At the WC level, a neutral chlorine vacancy (V(Cl)) in a sheet of LuInAsCl (36-atom cell) (remark: doubtful) shows an IP of 3.55 eV.
According to PBE+D3, a sheet of In2SeS (R3m) (3 layers) (remark: doubtful) has an IP of 5.95 eV.